At the PBEsol on HSE06 geometries level, O-site C next to Al-site Ga in alpha-Al2O3 (charge 0, spin 1, about C1 symmetry, nucleus: Al with 5 O at 1.82 to 2.05 Å and 1 C at 2.13 Å, 2.13 Å from the atom with the most spin) (remark: the isotropic part lacks core polarization) shows an isotropic ²⁷Al HFCC of 34.8 MHz and a b(²⁷Al) = (A_∥ − A_iso)/2 of 5.96 MHz. At the r2SCAN on HSE06 geometries level, N-site C next to N-site O in AlN (charge +1, spin 1/2, about C1 symmetry, nucleus: Al with 2 N at 1.86 to 1.87 Å, 1 C at 1.91 Å and 1 O at 1.96 Å, 1.91 Å from the atom with the most spin) (remark: the isotropic part lacks core polarization) shows an isotropic ²⁷Al HFCC of -34.6 MHz and a b(²⁷Al) = (A_∥ − A_iso)/2 of 0.55 MHz. At the DD-PBE0 on HSE06 geometries level, B-site Al next to B-site Si in h-BN (space group P6_3/mmc, hexagonal) (at the measured lattice, charge 0, spin 1/2, about C1 symmetry, nucleus: Al with 4 N at 1.75 to 2.07 Å, part of the defect, 2.78 Å from the atom with the most spin) (remark: the isotropic part lacks core polarization) shows an isotropic ²⁷Al HFCC of -3.88 MHz and a b(²⁷Al) = (A_∥ − A_iso)/2 of 0.64 MHz. According to DD-PBE0 on HSE06 geometries, Hf-site Al next to Zr-site Y in ordered Hf0.5Zr0.5O2 (space group Pc, monoclinic) (polar orthorhombic phase, Hf and Zr in alternate (001) planes, charge -1, spin 1/2, about C1 symmetry, nucleus: Al with 6 O at 1.91 to 2.02 Å, part of the defect, 1.93 Å from the atom with the most spin) (remark: this charge is never the stable one; the isotropic part lacks core polarization) has an isotropic ²⁷Al HFCC of -25.6 MHz and a b(²⁷Al) = (A_∥ − A_iso)/2 of 1.00 MHz.